ordered Si₀.₅Ge₀.₅ (Ama2), under uniaxial strain of -2% in the [010] direction by PBEsol => cell parameter a 3.955 angstrom, lattice parameter b 10.88 angstrom, lattice constant c 7.907 angstrom, density 3.932 g/cm3, average nearest-neighbour interatomic distance 2.375 angstrom, minimum distance from Si to its nearest neighbors 2.360 angstrom
CaCdZn10 (P6/mmm) by PBE => cell parameter a 5.346 angstrom, lattice constant c 8.593 angstrom, density 6.295 g/cm3, average nearest-neighbour interatomic distance 2.716 angstrom
ordered Ga₀.₈₇₅Al₀.₁₂₅N (P3m1), (0001) in-plane biaxial strain of -1% by PBEsol => cell parameter a 3.141 angstrom, lattice constant c 20.75 angstrom, density 5.875 g/cm3, average nearest-neighbour interatomic distance 1.923 angstrom, minimum distance from Al to its nearest neighbors 1.892 angstrom, longest Al bond length in the first coordination shell 1.906 angstrom
GST124 (GeSb₂Te₄) (R3m) by rev-vdW-DF2 => cell parameter a 4.282 angstrom, lattice constant c 41.23 angstrom, density 6.289 g/cm3, average nearest-neighbour interatomic distance 2.993 angstrom, minimum distance from Te to its nearest neighbors 2.853 angstrom, longest Te bond length in the first coordination shell 3.252 angstrom [observed: GeSb2Te4 (stable, layered, R-3m): density = 6.467 g/cm³ (calculated from lattice parameters)]